First-principles data

Formula, Symmetry, Method, Result
Y-Mg-Pt compound Y11Mg9Pt4, Cmmm, DFT-r2SCAN, average Bader volume of Y 20.7 Å3; average Bader volume of Mg 24.1 Å3; average Bader volume of Pt 39.4 Å3
Co2Ni9Pd, P4/mmm, DFT-r2SCAN, average Bader volume of Co 10.4 Å3; average Bader volume of Ni 10.7 Å3; average Bader volume of Pd 14.6 Å3
Cs3SrSn2Br9, P-3m1, r2SCAN+rVV10, average Bader volume of Cs 44.6 Å3; average Bader volume of Sr 18.4 Å3; average Bader volume of Sn 21.9 Å3; average Bader volume of Br 43.7 Å3
Ac2SeF4, R-3m, DFT-r2SCAN, average Bader volume of Ac 21.3 Å3; average Bader volume of Se 35.0 Å3; average Bader volume of F 13.0 Å3